Computed values

BaAl$_{2}$ZrO$_{6}$ (space group R32, No. 155) | DFT-r2SCAN | harmonic average of the effective mass of holes over crystal directions: 1.045 m0
ordered Ba$_{0.5}$Sr$_{0.5}$Cl$_{2}$ (space group P4/mmm, No. 123), +2.4% equibiaxial strain in (110), other strain components zero | TASK | harmonic average of the effective mass of holes over crystal directions: 1.292 m0
Cs2HgTe2 (space group C2/m) | AM05 | harmonic average of the effective mass of holes over crystal directions: 0.684 m0
GeBi$_{4}$Se$_{7}$ (space group P$\bar{3}$m1, No. 164) | DFT (LDA) | harmonic average of the effective mass of holes over crystal directions: 0.194 m0
ordered In$_{0.2}$Al$_{0.8}$P$_{0.2}$Sb$_{0.8}$ (space group I$\bar{4}$, No. 82), 1 GPa | DFT-PBEsol | harmonic average of the effective mass of holes over crystal directions: 0.208 m0 | G$_{Hill}$: 29.53 GPa | Young's modulus (Voigt–Reuss–Hill average): 76.31 GPa | second-order elastic constant C$_{11}$: 94.35 GPa | second-order elastic constant C$_{12}$: 41.37 GPa
MoSe$_{2}$ (space group P$\bar{6}$m2, No. 187) | GFN1-xTB (tight binding) (remark: doubtful: it relaxed to a cell whose proportions differ from the given one's by over 8%) | harmonic average of the effective mass of holes over crystal directions: 1.559 m0; vs expt.: MoSe2 (phase not stated): hole mass 0.67 m_e (monolayer, spin-resolved, lighter of two spin-split valence bands)
Cs$_{3}$YF$_{6}$ (space group Fm$\bar{3}$m, No. 225) | DFT-PBEsol (remark: doubtful) | harmonic average of the effective mass of holes over crystal directions: 1.324 m0
Na$_{5}$NpO$_{6}$ (space group C2/m, No. 12), (100) in-plane biaxial strain of +1.5% | r²SCAN+D3(BJ)+SOC (remark: doubtful) | harmonic average of the effective mass of holes over crystal directions: 6.504 m0